First-principles data

Within r²SCAN, Ba₄ScSbTa₂O₁₂ (P4/mmm, no. 123) (remark: doubtful: it includes the strain energy of another functional's geometry) is found to have an energy of mixing from Ba2ScTaO6 and Ba2SbTaO6 in the P4/mmm structure of 13.93 meV/atom.